According to transition-state theory on optB88-vdW//r2SCAN+rVV10, Mo(C6H6)2 adsorbed on a full inhibitor layer of acetic acid (bound by AcOH → C2H3O2* + ½ H2; 5.6 per nm²) on bare TiN(100) (1.78 nm² cell, gas at 10 Pa) (remark: not checked against measurements; a structure isn't fully relaxed; with estimated vibrations) has a log10 of the equilibrium fractional coverage of the molecular (non-dissociated) precursor state at 250 °C, ignoring its reactions of -6.8.
According to optB88-vdW//r2SCAN+rVV10, the reaction Ru(tmm)(CO)3 → Ru(tmm)(CO)2* + CO* (Ru(tmm)(CO)3 = tricarbonyl(trimethylenemethane)ruthenium) at a full inhibitor layer of benzotriazole (bound by benzotriazole → C6H4N3* + ½ H2; 4.7 per nm²) on bare Cu(111) slab (slab cell with a surface area of 1.48 nm²) (remark: not checked against measurements; a surface atom is drawn up, over an unknown barrier; from a constrained structure, not a true saddle) has an ETS relative to the separated reactants of 2.23 eV, a surface reaction barrier starting from the adsorbed state of 2.79 eV and a change in transition-state energy due to the inhibitor (inhibited − uninhibited, most favorable site on each) of 2.27 eV.